Computed values

When a surface Si atom (bonded to Si and 2 Ge, and to Cl of the adsorbate; 0.7 Å below the adsorbate-free surface's top heavy atom) beside intact adsorbed ZrCl4 on uncovered (100) face of Si₀.₅Ge₀.₅, reconstructed into asymmetric dimers with primitive (2×2) periodicity (coverage 0.82 per nm²) is calculated with HSE06 ΔSCF on r²SCAN+rVV10 geometries (remark: its lab check passed, but had no case like this; one random arrangement of the alloy), the Si 2p3/2 core ionization energy (relative to the vacuum level of the surface with no adsorbate, calibrated using one experimental peak) is 104.96 eV and the Si 2p3/2 CLS relative to the substrate component is 0.73 eV.
When a surface Si atom (bonded to 4 O, and to N of the adsorbate; 3.0 Å below the adsorbate-free surface's top heavy atom) beside intact adsorbed (3-aminopropyl)triethoxysilane on amorphous SiO2 with 4.1 F per nm² (coverage 0.69 per nm²) is calculated with HSE06 ΔSCF on r²SCAN+rVV10 geometries (remark: its lab check passed, but had no case like this; one small patch, and a learned potential made the glass; the surface is metastable, as it has a lower form), the Si 2p3/2 core ionization energy (relative to the vacuum level of the surface with no adsorbate, calibrated using one experimental peak) is 109.35 eV and the Si 2p3/2 CLS relative to the substrate component is -0.22 eV.